{"formula": "InGaMgO4", "sg": "R3m", "case": "+1.6% biaxial strain in the (0001) plane, other dimensions held", "xc": "optB88-vdW", "remark": "doubtful", "hole mass (harmonic mean over directions) [m_e]": 3.047}
{"formula": "CrFeIr2", "sg": "Pmmm", "xc": "MACE-MPA-0 (machine-learned potential)", "bulk modulus [GPa]": 255}